Computed values

Formula & Symmetry & System & experimental value & Functional & Result \\
\hline
CrB-type yttrium monosilicide & - & -0.8% uniaxial strain along [100] & YSi (Cmcm): a = 4.25 Å (on the paper's own axes); unstrained YSi (Bf, Cmcm): density = 4.5 g/cm³ & r2SCAN meta-GGA & cell parameter a 4.252 angstrom; b-axis lattice constant 10.58 angstrom; c 3.848 angstrom; crystal density 4.489 g/cc; mean distance to the closest neighbouring atom 2.725 angstrom; shortest bond length from Si to its first coordination sphere 2.500 angstrom \\
germanium disulfide (GeS$_{2}$) & Pna2$_{1}$ & on the lattice of SiS2 & - & DFT (PBEsol) & computed direct gap E$_{g}$,dir 2.226 eV \\
Pt2CuAl & P4/mmm & - & - & WC & computed bandgap 0.00 eV \\
Al1 As4 Ga2 In1 & Pmm2 & +2.4% biaxial strain in the (100) plane & - & HSE06 hybrid DFT & computed direct gap E$_{g}$,dir 0.836 eV; E$_{strained}$ − E$_{unstrained}$ 12.53 meV atom⁻¹; average in-plane normal stress (+ tensile, − compressive) 3.353 GPa \\